First-principles data

PdNb2S3Se3 (Cm), -0.8% uniaxial strain along [010]; PBE+D3(BJ); cell parameter a 12.01 Å; b lattice parameter 3.253 Å; unit cell dimension c 10.09 Å; volumetric mass density 5.848 g cm⁻³; mean NN distance 2.458 Å; shortest Se–neighbor distance in the first coordination shell 2.454 Å